DFT results

DFT-r2SCAN run on GdRu2Ge2 (space group I4/mmm), (001) surface plane, terminated by a half layer of Gd, with Ge beneath finished: tensile surface stress averaged over directions = 0.2 N/m